Computed values

1. NbSe4 in P4/mcc, No. 124: r²SCAN+rVV10 share of the equilibrium shape on {001} 0.0 %
2. Ag2CdSiS4(032) surface in Pc, No. 7: r2SCAN (remark: perhaps lowered by a distortion) surface energy 0.32 J/m2
3. BaPd2Ge in Pmmn: r2SCAN bulk modulus 60 GPa
4. FePdSb6 in Pn-3: r²SCAN+rVV10 volume 24.4 Å³/atom
5. HfMnFe4 in F-43m, No. 216, neutral iron-site vacancy (V_Fe): r2SCAN change of the net moment by a vacancy 1.81 μB
6. Mn13Ge2 in P-1, No. 2: PBEsol formation energy 0.03 eV/atom
7. Pr4Ni3Zn(001) surface in Pmm2, No. 25: r2SCAN (remark: on the first side of (001), with the saddle 0.04 eV below the gas) barrier to splitting gaseous NH3 in r2SCAN 0.00 eV
8. Cu6Zn3Sn3Se4S8 in Cm, No. 8, platinum replacing copper (Pt_Cu): r²SCAN, against HSE06's band edges defect's acceptor level, above the valence-band top 0.68 eV, defect's deepest level, from the nearer band edge 0.24 eV, peak of the defect's emission 0.58 eV, defect's classical barrier to capture 0.80 eV
9. LiCa4B3N6(110) surface in Im-3m, No. 229: r2SCAN (remark: may be polar) surface energy 1.59 J/m2
10. IrS2 in P-3m1: r2SCAN formation energy -0.38 eV/atom [observed: IrS2 (Pnma): formation enthalpy -138 kJ/mol]
11. LiBaN in P42/mmc: HSE06 theoretical least direct gap 0.52 eV, theoretical band gap with spin-orbit coupling 0.30 eV
12. Nb4GaAlC2 in P-6m2, No. 187: r2SCAN density 7.05 g/cm³, energy above competing phases 4 meV/atom, cohesive energy 6.51 eV/atom, states at Fermi level 0.42 per eV per atom
13. hexagonal magnesium boron nitride: HSE06 least vertical distance from the electrons' band to the next, near its edge, in HSE06, up to 5 eV 0.32 eV
14. RbB3O5 in P212121, (120) surface: r2SCAN surface energy 0.55 J/m2
15. Na2HgSiSe4 in I-42m, No. 121: r²SCAN+rVV10 magnetic moment 0.00 μB/atom
16. MnPd7As2(001) surface in I4/mmm, No. 139: r2SCAN surface energy 0.99 J/m2
17. La3Pd5Si(120) surface in Imma, No. 74: r2SCAN work function 3.13 eV
18. germanium-III: r2SCAN shear modulus 55 GPa, Young's modulus 127 GPa [observed: Ge (Fd-3m): shear modulus 54.5 GPa (isotropic aggregate from single-crystal elastic data), Young's modulus 141 GPa (orientation average)]
19. L21 Au2ZrIn: r²SCAN+rVV10 shear modulus 29 GPa, Young's modulus 82 GPa
20. DyFeSi(001) surface in P4/nmm, No. 129: r2SCAN adsorption energy of O by r2SCAN -1.77 eV, adsorption energy of N by r2SCAN -1.38 eV, adsorption energy of N less that of O by r2SCAN 0.387 eV
21. IrB2 in Pmmn: r2SCAN density 12.43 g/cm³, energy above competing phases 59 meV/atom, cohesive energy 6.62 eV/atom, states at Fermi level 0.26 per eV per atom
22. HfTiAl in P-3m1, No. 164: r2SCAN largest atomic moment 1.29 μB, magnetisation 0.17 T, size of the spin polarisation at Fermi level 4 %, lead of parallel spins over the best other order 33 meV per magnetic atom
23. Ba5In4Bi5 in P4nc, No. 104: r²SCAN+rVV10 bulk modulus 34 GPa
24. Sc4ZrN4 in R-3m: r2SCAN shear modulus 94 GPa, Young's modulus 236 GPa
25. Sc2InS4 in Fd-3m, (100) surface, another cut: r2SCAN surface energy 0.42 J/m2
26. Co4Ga13(11-1) surface in C2/m, No. 12, no spin: r2SCAN work function 4.27 eV
27. TaCo2B2 in C2/m, No. 12: r2SCAN density 10.97 g/cm³, energy above competing phases 145 meV/atom, cohesive energy 6.32 eV/atom, states at Fermi level 0.40 per eV per atom
28. B2 CoAl in Pm-3m, (110) surface: RPBE adsorption energy of OH by RPBE -0.35 eV, adsorption energy of Cl by RPBE -1.05 eV, adsorption energy of Cl less that of OH by RPBE -0.695 eV
29. Ba24Nb15TeO64 in R3m: HSE06 theoretical band gap 2.13 eV
30. CaAcAl(0001) surface in P63/mmc, No. 194: r2SCAN work function 2.63 eV
31. ZnSO4·H2O in C2/c, No. 15: HSE06 theoretical least direct gap 6.71 eV
32. Ta7V6 in R-3m, No. 166: r2SCAN shear modulus 51 GPa, Young's modulus 142 GPa